According to DFT (r2SCAN), the neutral Mg_Zn defect in tetragonal Ba3Mg4Zn4 (#121) (33-atom host supercell, chemical potentials taken from the elemental phases) has a ΔEf of 0.37 eV. At the HISS level, the (11-20) surface of Pt2AgB (R3m) (9.1 Å film) shows a WF of 4.77 eV.